Computed values

Task: estimate the r²SCAN result for a lattice B atom given an initial recoil energy in BN (hexagonal BN structure, atom with 3 N neighbours, 192 atoms at 0 K, lattice from r2SCAN+rVV10, recoil direction [-0.46 -0.54 1 -0.4] (46° from a bond), passing 1.0 Å from the N atom 1.0 Å along the path, one run with a 24.8 eV recoil) (remark: not checked against measurements).
Answer: stored energy E<sub>stored</sub> of the displacement damage after structural relaxation 13.16 eV